Simulation summary

DFT (PBEsol) run on SrBaF2 in R-3m, No. 166, biaxial ε_∥ = -1.5%, (0001) plane finished: frequency of the lowest Γ-point optical mode (negative values denote imaginary frequencies) = 72.02 cm^-1
HSE06 hybrid DFT run on OsRbCsO2F4 in Cm, No. 8, +3% equibiaxial strain in (001), other strain components zero finished: calculated band-gap energy = 3.22 eV